Calculated properties

Task: estimate the rev-vdW-DF2 result for a bilayer of ZrSSe (Se-Zr-S from the bottom) on ZrSSe (S-Zr-Se from the bottom) in AbC AbC stacking (sites lettered from the bottom, anions in capitals) (remark: not checked against measurements; sensitive to the choice of valence shells).
Answer: distance from the top atomic plane of the lower layer to the bottom atomic plane of the upper layer 2.968 Å

Q: What does LAK on r2SCAN geometries give for an O atom (bonded to 1 In and 2 Ga; 3.16 Å from the defect) at interstitial H (charge +1; as a hydroxyl; nearest metals Ga at 2.4 Å, Zn at 2.5 Å, Ga at 2.8 Å, Zn at 2.9 Å and Ga at 3.1 Å) in amorphous 3:2:1 indium-gallium-zinc oxide (remark: such values missed their lab check; a learned potential made the glass)?
A: The electric quadrupole coupling constant C_Q of the O-17 nucleus is 4.70 MHz.